DFT results

| formula | symmetry | system | theory | result |
|---|---|---|---|---|
| WSnO5 | I4mm, No. 107 | - | vdW-DF-cx | lowest optical phonon at the zone centre (negative if imaginary) -172.2 cm⁻¹ |
| Ti2ZrBa3O9 | Pmm2, No. 25 | under uniaxial strain of -1% in the [001] direction | PBEsol | longest distance from Ti to its first shell of neighbours 2.035 Å; mean transverse strain 0.220 % |